DFT results

PBE0-D3(BJ)//ωB97X-D3(BJ) gives the gas-phase ion-pair formation e⁻ + HfF2(NMe2) → HfF2⁺ + NMe2⁻ + e⁻ (remark: not checked against measurements) a thermochemical reaction threshold ΔE(0 K) of 11.15 eV.
B2GP-PLYP-D3(BJ)//ωB97X-D3(BJ) gives the InCl(NiPr2) + Cl⁺ + 2e⁻ channel in the electron ionization of gas-phase InCl2(NiPr2) (remark: not checked against measurements) a thermochemical reaction threshold ΔE(0 K) of 16.62 eV.
ωB97M-V//ωB97X-D3(BJ) gives the gas-phase dissociative ionization e⁻ + EtPO3H2 → CH3CH2PO2OH⁺ (rearranged) + H + 2 e⁻ (parent molecule: ethylphosphonic acid) (remark: not checked against measurements) a thermochemical reaction threshold ΔE(0 K) of 12.19 eV.
CCSD(T)//ωB97X-D3(BJ) gives the gas-phase dissociative ionization e⁻ + Ga(OEt) → Ga⁺ + OEt + 2 e⁻ (remark: not checked against measurements; a structure keeps a stray imaginary mode) a thermochemical reaction threshold ΔE(0 K) of 10.11 eV.
PBE0-D3(BJ)//ωB97X-D3(BJ) predicts that the electron-induced fragmentation of gas-phase YI into I⁺, a neutral yttrium atom and 2 outgoing electrons (remark: not checked against measurements; includes a large, rough spin-orbit shift; an atom's spin-orbit lowering may be too small) has a thermochemical reaction threshold ΔE(0 K) of 13.96 eV.
B2GP-PLYP-D3(BJ)//ωB97X-D3(BJ) predicts that the SnBr3 + F⁺ + 2e⁻ channel in the electron ionization of gas-phase SnFBr3 (remark: not checked against measurements) has a thermochemical reaction threshold ΔE(0 K) of 21.83 eV.
r²SCAN-D4//ωB97X-D3(BJ) predicts that the gas-phase ion-pair formation e⁻ + GaMe2(GeH3) → GaMe(GeH3)⁺ + CH3⁻ + e⁻ (remark: not checked against measurements) has a thermochemical reaction threshold ΔE(0 K) of 9.19 eV.
B2GP-PLYP-D3(BJ)//ωB97X-D3(BJ) gives the electron-attachment-induced cleavage of vapor-phase C5F12 into neutral CF3CF2CF2CF2CF2 and the atomic fluorine anion (parent molecule: perfluoropentane) (remark: not checked against measurements) a thermochemical reaction threshold ΔE(0 K) of 1.82 eV.
PBE0-D3(BJ)//ωB97X-D3(BJ) predicts that the dissociative attachment of a free electron to TiOCl (gas phase, products TiO⁻ and Cl) (remark: not checked against measurements) has a thermochemical reaction threshold ΔE(0 K) of 3.48 eV.
ωB97M-V//ωB97X-D3(BJ) predicts that the gas-phase dissociative electron attachment e⁻ + SiH2(NHMe2) → SiH(NHMe2) + H⁻ (remark: not checked against measurements) has a thermochemical reaction threshold ΔE(0 K) of 2.63 eV.
PBE0-D3(BJ)//ωB97X-D3(BJ) gives the gas-phase ion-pair formation e⁻ + Hdmpd → CH3C(CH)CH3⁺ (rearranged) + CH3CCH2⁻ + e⁻ (parent molecule: 2,4-dimethyl-1,3-pentadiene) (remark: not checked against measurements) a thermochemical reaction threshold ΔE(0 K) of 11.20 eV.
PBE0-D3(BJ)//ωB97X-D3(BJ) gives the gas-phase dissociative electron attachment e⁻ + Et2O → CH3CHOCH2CH3 + H⁻ (parent molecule: diethyl ether) (remark: not checked against measurements) a thermochemical reaction threshold ΔE(0 K) of 3.24 eV.